formula; space group; case; theory; remark; result
TaZrV2Si4; Pmm2; -; TPSS; -; density of states within about 0.2 eV of the Fermi energy 0.665 states/eV per atom
Mg5AgAuZn5; Pm; -1% biaxial strain in the (010) plane; DFT-PBE; doubtful: the average over energy may be far from the value at the Fermi level itself, and can even change the other way; density of states within about 0.4 eV of the Fermi energy 0.334 states/eV per atom
rhombohedral ZrSi4C5; R3m, no. 160; -; PET-OMAD-S (machine-learned potential); -; lowest q = 0 optical phonon frequency ν_opt (minus sign if imaginary) 45.24 cm^-1
orthorhombic MgZn2HgSe4; Pmm2, no. 25; biaxial ε∥ = -1%, (001) plane; DFT-PBE; -; "largest Mg–ligand distance in the first coordination shell 2.583 Å; lattice strain perpendicular to the (001) planes 1.210 %"
rhombohedral Sn2BiTaO6; R-3, no. 148; -; SevenNet-0 (machine-learned potential); -; "second-order elastic constant C44 43.81 GPa; Poisson's ratio (Voigt–Reuss–Hill average) 0.349; polycrystalline longitudinal sound velocity 3.700 km/s; transverse acoustic velocity vT in polycrystalline form 1.780 km/s; Debye temperature from elastic constants 240.0 K"
rhombohedral AuVO2; R-3m, no. 166; (0001)-layered antiferromagnetic order; PBE+D3(BJ); -; magnetic moment 0.0 μB per atom
monoclinic Cd3ZnSe2Te2; Cm, no. 8; -; DFT-r2SCAN; -; "unit-cell parameter a 14.59 Å; b 4.394 Å; lattice parameter c 7.650 Å; ρ_calc 5.613 g cm⁻³; nearest-neighbor distance averaged over all atoms 2.615 Å; interaxial angle β in the conventional cell 100.3 °"
rhombohedral PZT 50/50; R3m, no. 160; -; DFT-PBE; -; mean atomic volume 14 Å³/atom